Q: What does PBEsol give for Cd substituting for Ag (next to 2 Ag, 4 Cu, 2 In and 3 Sn) in Ag3Cu2InSn2 [Pm] (1 in 12)?
A: The substitution energy is 0.16 eV.